Computed values

- orthorhombic CaY₂CrFe₂C₆ in Amm2: DFT (r2SCAN) density 4.94 g/cc, energy relative to the most stable decomposition products 72 meV atom⁻¹, cohesive energy per atom 5.94 eV/atom, total density of states (TDOS) at EF 0.34 per eV per atom
- monoclinic Ru₂WO₇ in P2₁: r2SCAN+rVV10 density 7.55 g/cc, energy relative to the most stable decomposition products 30 meV atom⁻¹, cohesive energy per atom 5.82 eV/atom, total density of states (TDOS) at EF 0.25 per eV per atom
- Ta4WFe in P-3m1: DFT (r2SCAN) density 16.14 g/cc, cohesive energy per atom 7.32 eV/atom, total density of states (TDOS) at EF 0.901 per eV per atom
- LiMnOs3 in C2/m: DFT (r2SCAN) density 14.45 g/cc, energy relative to the most stable decomposition products 61 meV atom⁻¹, cohesive energy per atom 5.82 eV/atom, total density of states (TDOS) at EF 0.51 per eV per atom
- FeSc3O6 in Pna21: r2SCAN+U density 3.98 g/cc, energy relative to the most stable decomposition products 47 meV atom⁻¹
- monoclinic CuAl₃O₆ in P2₁/c: DFT (r2SCAN) density 4.58 g/cc, energy relative to the most stable decomposition products 28 meV atom⁻¹, cohesive energy per atom 5.78 eV/atom
- triclinic Mg₂MoSe₃ in P-1: r2SCAN+rVV10 density 5.05 g/cc, cohesive energy per atom 4.06 eV/atom
- trigonal SrScIO₆ in P312: DFT (r2SCAN) density 4.53 g/cc, energy relative to the most stable decomposition products -42 meV atom⁻¹, cohesive energy per atom 4.77 eV/atom
- Zn2O(CO3) in Cmcm: r2SCAN+rVV10 density 4.73 g/cc, cohesive energy per atom 4.78 eV/atom
- tetragonal W₂Te₃ in P4/nmm: r2SCAN+rVV10 density 9.61 g/cc, energy relative to the most stable decomposition products 348 meV atom⁻¹, cohesive energy per atom 4.62 eV/atom, total density of states (TDOS) at EF 0.67 per eV per atom
- orthorhombic Y₇B in Pmma: DFT (r2SCAN) density 4.41 g/cc, energy relative to the most stable decomposition products 18 meV atom⁻¹, cohesive energy per atom 4.48 eV/atom, total density of states (TDOS) at EF 0.77 per eV per atom
- tetragonal TlTaO₃ in P4mm: DFT (r2SCAN) density 8.95 g/cc, cohesive energy per atom 6.12 eV/atom
- trigonal Sc₄Ti₂CO₃N₂ in P-3m1: DFT (r2SCAN) density 4.72 g/cc, energy relative to the most stable decomposition products 92 meV atom⁻¹, cohesive energy per atom 6.73 eV/atom, total density of states (TDOS) at EF 0.32 per eV per atom
- monoclinic TiRuTeO₇ in P2₁: r2SCAN+rVV10 density 5.98 g/cc, energy relative to the most stable decomposition products 13 meV atom⁻¹, cohesive energy per atom 5.18 eV/atom
- hexagonal ordered Sc₀.₈Al₀.₂N in P6₃/mmc: DFT (r2SCAN) density 4.25 g/cc, energy relative to the most stable decomposition products 158 meV atom⁻¹, cohesive energy per atom 6.28 eV/atom
- orthorhombic NaAg(NO₃)F in P2₁2₁2₁: DFT (r2SCAN) density 3.80 g/cc, energy relative to the most stable decomposition products 27 meV atom⁻¹, cohesive energy per atom 3.62 eV/atom